Within rev-vdW-DF2, the CH$_2$CHCH$_2$ adsorbate on Pt(111) is found to have a nearest-neighbour C_ads–Pt_surf distance of 2.10 Å, a C–H bond length in the adsorbate of 1.10 Å and a C–C bond length in the adsorbate of 1.48 Å.